DFT results

At the transition-state theory on r2SCAN+rVV10 level, the reaction O-H* + HfCl4 → O-HfCl3* + HCl at a full inhibitor layer of (3-aminopropyl)triethoxysilane (bound by APTES + H* → SiC7H18NO2* + C2H6O; 1.4 per nm²) on amorphous SiO2 with 4.1 OH per nm² (1.45 nm² cell, gas at 10 Pa) (remark: not checked against measurements; from a constrained structure, not a true saddle; one patch of a glass that a learned potential made; the products lie above the transition state; the slab has a lower form; with estimated vibrations) shows a log10 of the net rate per site in s⁻¹, ignoring competing reactions (150 °C) of 4.2, a log10 of the net rate per site in s⁻¹, ignoring competing reactions (250 °C) of 4.1 and a log10 of the net rate per site in s⁻¹, ignoring competing reactions (350 °C) of 4.1.